Calculated properties

According to HSE06 + spin-orbit coupling, Zn0.4375Mg0.5625Se0.3125Te0.6875/InAs0.25P0.4375Sb0.3125 on GaSb(110) (remark: this method failed a lab check: barrier for electrons) has a ΔEc (InAs0.25P0.4375Sb0.3125 relative to Zn0.4375Mg0.5625Se0.3125Te0.6875) of -1.122 eV.
According to HSE06 + spin-orbit coupling, the interface of MgS0.8125Te0.1875 with CdS0.4375Se0.5625, coherently strained to (001)-oriented InP has a ΔEc (CdS0.4375Se0.5625 relative to MgS0.8125Te0.1875) of -1.457 eV, a ΔEv (MgS0.8125Te0.1875 relative to CdS0.4375Se0.5625) of -0.219 eV, a computed energy gap of MgS0.8125Te0.1875 of 3.276 eV and a computed energy gap of CdS0.4375Se0.5625 of 1.601 eV.